Calculated properties

rhombohedral Mg₂Mn₂S₃Se (space group R3m) / DFT (PBEsol) (remark: not the ground state; doubtful) / electron effective mass 0.15 m_0
InAl4P3As2 (space group R3m) / r2SCAN meta-GGA / electron effective mass 0.34 m_0